DD-RSH-CAM predicts that nitrogen on the oxygen site (NO) in orthorhombic lead zirconate (on the 4f site with 2 Zr neighbours at a mean 2.05 Å) (remark: this charge state isn't settled) has a shortest N–O separation, defect charge +5 of 1.24 Å, a N dopant offset from the lattice site at q = +5 of 1.61 Å, a shortest N–O separation, defect charge +2 of 1.34 Å, a N dopant offset from the lattice site at q = +2 of 0.68 Å, a shortest N–Zr separation, defect charge -1 of 2.07 Å and a N dopant offset from the lattice site at q = -1 of 0.24 Å. r²SCAN gives nitrogen in an interstitial position (Nᵢ) in cubic lanthanum oxide a shortest N–O separation, defect charge +3 of 1.28 Å, a shortest N–O separation, defect charge +2 of 1.35 Å, a shortest N–O separation, defect charge 0 of 1.36 Å, a shortest N–O separation, defect charge -1 of 1.46 Å and a shortest N–La separation, defect charge -3 of 2.32 Å.